alpha-alumina [#167], complex formed by a Ga-for-Al substitution and a Ga-for-Al substitution, charge +1, spin 1/2, about C1 symmetry, nucleus: Al with 6 O at 1.84 to 1.96 Å, 1.91 Å from the atom with the most spin by HSE06 → quadrupole coupling eQVzz/h of ²⁷Al -2.61 MHz, field-gradient asymmetry η 0.87, net spin on the atom (in its Voronoi cell) -0.005 electrons, net s spin on the atom (in its PAW sphere) -0.002 electrons, net p spin on the atom (in its PAW sphere) -0.004 electrons, net d spin on the atom (in its PAW sphere) -0.001 electrons